calcite-type scandium borate(01-12), terminated by a half layer of BO over O, from the bulk band edges / hybrid DFT (HSE06) / conduction band minimum below the vacuum level 3.0 eV
Ca2O12Si4Zr(100) in P21/m, #11, terminated by Ca over 4 O, 4 Si, 2 O, O, O, 4 O and Ca2Zr2, from the bulk band edges / DFT (r2SCAN) / conduction band minimum below the vacuum level 2.9 eV
BaO7Si2Zn2(111) in Cmcm, #63, terminated by Ba over 2 O, from the bulk band edges / DFT (r2SCAN) / conduction band minimum below the vacuum level 1.7 eV
Ba3GeO in I4/mcm, (101) surface, ending in half a plane of BaGe over Ba, from the bulk band edges / hybrid DFT (HSE06) / conduction band minimum below the vacuum level 1.7 eV
MnS5Zn4(11-4) in Cm, #8, terminated by MnS5Zn4 over MnS5Zn4, from the bulk band edges / DFT (r2SCAN) / conduction band minimum below the vacuum level 3.6 eV
AlFe2V(110) in Fm-3m, #225, terminated by AlFe2V over AlFe2V, from the bulk band edges / DFT (r2SCAN) / conduction band minimum below the vacuum level 4.6 eV
chalcopyrite beryllium silicon nitride(110), terminated by BeSiN2 over BeSiN2, from the bulk band edges / DFT (r2SCAN) / conduction band minimum below the vacuum level 2.9 eV
scheelite-type SrMoO4 in I41/a, (112) surface, ending in O over O, from the bulk band edges / DFT (r2SCAN) / conduction band minimum below the vacuum level 3.4 eV
B3Ca4LiN6(100) in Im-3m, #229, terminated by a half layer of Ca over N, from the bulk band edges / DFT (r2SCAN) / conduction band minimum below the vacuum level -0.5 eV
CoCu2O2Se2Sr2(001) in I4/mmm, #139, terminated by a half layer of Cu over Se, from the bulk band edges / DFT (r2SCAN) / conduction band minimum below the vacuum level 3.8 eV
Ba8Bi4F2O(101) in I4/mmm, #139, terminated by BaO over Ba, from the bulk band edges / r²SCAN+rVV10 / conduction band minimum below the vacuum level 1.8 eV
BaLiSb(10-10) in P63/mmc, #194, terminated by a half layer of Ba over LiSb, from the bulk band edges / hybrid DFT (HSE06) / conduction band minimum below the vacuum level 1.8 eV